Computed values

DFT (r2SCAN) run on monoclinic CaPdSn₂ (P2₁/m) finished: unscreened intraband plasma energy = 4.72 eV, minimum unscreened plasma energy over polarizations = 3.38 eV, first (lowest) plasmon energy = 12.49 eV, solar absorptance αs (opaque) = 44 %, luminous transmittance of a 10 nm thick film = 32 %, spectral width of the indefinite-permittivity range = 0.00 eV
DFT (r2SCAN) run on SmRu2 (P63/mmc) finished: ρλ product along the least favorable axis = 13.3 ×10⁻¹⁶ Ω m²